DFT results

Within rev-vdW-DF2, Al(CH3)ClI on Al-terminated Al3Ta(110) is found to have a shortest interfacial Al–Ta bond, adsorbate Al to surface Ta of 2.79 angstrom, a minimum Al(ads)-Al(surf) bond distance of 2.95 angstrom, a shortest interfacial Cl–Al bond, adsorbate Cl to surface Al of 2.35 angstrom, a shortest interfacial I–Al bond, adsorbate I to surface Al of 2.74 angstrom, an Al-C bond length of the adsorbed species of 1.98 angstrom and a C-H bond length of the adsorbed species of 1.10 angstrom.

AlEt3 adsorbed on bare θ-TaN(0001), ending in Ta (intact molecule, surface coverage 1.12 nm^-2) was studied in rev-vdW-DF2 (remark: the surface is metastable, as it has a lower form), where its closest bonding distance of adsorbate Al to surface Ta equals 2.77 angstrom.

AlMe2(OiPr) adsorbed on bare Ta(110) (intact molecule, surface coverage 0.81 nm^-2) was studied in r2SCAN+rVV10 (remark: at best metastable, as a reacted form is lower in r2SCAN+rVV10), where its closest bonding distance of adsorbate Al to surface Ta equals 2.81 angstrom, its closest bonding distance of adsorbate C to surface Ta equals 2.46 angstrom, its closest bonding distance of adsorbate H to surface Ta equals 2.17 angstrom, its closest bonding distance of adsorbate O to surface Ta equals 2.05 angstrom, its largest-magnitude change in Al-O bond length on adsorption (signed) equals 0.169 angstrom and its largest-magnitude change in Al-C bond length on adsorption (signed) equals 0.126 angstrom.